DFT results

AgRu2Hf3 (P4/mmm) by r2SCAN => density of states at the Fermi level with spin-orbit coupling 0.42 per eV per atom
Sc4SiTeSe2 (P2/m) by r2SCAN => density of states at the Fermi level with spin-orbit coupling 0.42 per eV per atom
AuNbHf (P4/nmm) by r2SCAN => density of states at the Fermi level with spin-orbit coupling 0.78 per eV per atom
Sc6Sb5Se (C2/m) by r2SCAN => density of states at the Fermi level with spin-orbit coupling 0.23 per eV per atom